DFT results

## IrCo2NiAl4 (space group Pmmm, no. 47), -2.25% equibiaxial strain in (001)
DFT-PBEsol results
net magnetic moment μ: 0.0 μ_B/atom

## Heusler Co2MnGa
DFT-PBE results
net magnetic moment μ: 1.0 μ_B/atom
measured: saturation moment per atom = 1.02 μB